First-principles data

Task: estimate the r2SCAN result for a neutral vanadium-site vacancy in C1 La1 Si2 V2 (No. 123) (simulation box of 24 atoms) (remark: doubtful: the cells may be in different spin or electronic states, so their differences needn't come from the stated change).
Answer: DOS near E_F (about ±0.4 eV) 0.421 states/eV per atom

Q: What does BLYP give for the (110) face of Al1 Ga1 In2 S6 (No. 15) (t_film = 8.3 Å)?
A: The theoretical minimum direct band gap is 1.799 eV.

Task: estimate the HSE06 result for a neutral native Ga interstitial in Cu1 Ga1 Mg3 Y3 Zn1 (No. 143) (27-site supercell, all Δμ = 0 relative to the elemental phases) (remark: doubtful: it includes the strain energy of another functional's geometry).
Answer: defect formation enthalpy ΔH_f 0.4 eV

Task: estimate the TM result for a (010) film of KLi2Sb (about 14 Å thick (on the ordered crystal's own axes), with In for the outermost Li).
Answer: ionisation energy 4.1 eV

Q: What does MACE-MPA-0 (machine-learned potential) give for a neutral As-site vacancy in Al2 As2 In1 N1 (No. 119) (30-site supercell, all Δμ = 0 relative to the elemental phases) (remark: doubtful: it relaxed to a cell whose proportions differ from the given one's by over 8%)?
A: The defect formation enthalpy ΔH_f is 0.7 eV.

Q: What does HSE06 give for the (10-10) face of Ni5 Pt1 (No. 164) (t_film = 8.9 Å) (remark: doubtful: it includes the strain energy of another functional's geometry)?
A: The γ_surf is 1.7 J/m2.

Task: estimate the PBEsol result for a neutral S-site vacancy (site 1 of 7) in Cd2 Mg1 S7 Zn4 (No. 8) (simulation box of 28 atoms).
Answer: theoretical widest band gap in the vicinity of the Fermi level 1.653 eV and theoretical occupied-unoccupied gap 1.653 eV

Q: What does MACE-MPA-0 (machine-learned potential) give for Co1 Ni1 Sb2 Zr2 (No. 122) (remark: without LO-TO splitting)?
A: The highest optical phonon frequency at Γ is 255 1/cm.

Task: estimate the PBEsol result for Fe incorporated on the Rh sublattice in Cu1 Ge1 Rh2 (No. 225) (1 out of 16).
Answer: spin polarisation near the Fermi level -22.92 %, total spin magnetic moment of the cell 2.324 Bohr magnetons and largest local magnetic moment (spin contribution) 2.078 Bohr magnetons

Q: What does vdW-DF-cx give for the (10-10) face of hexagonal BaBr2 (t_film = 7.3 Å)?
A: The ionisation energy is 7.0 eV.

Task: estimate the PBEsol result for a neutral La-site vacancy in La6 Se8 Y1 (No. 139) (30-site supercell, all Δμ = 0 relative to the elemental phases).
Answer: defect formation enthalpy ΔH_f 2.5 eV

Q: What does PBEsol give for the (001) face of Cl2 H2 Mg1 O1 (No. 62) (t_film = 11.3 Å)?
A: The ionisation energy is 5.7 eV.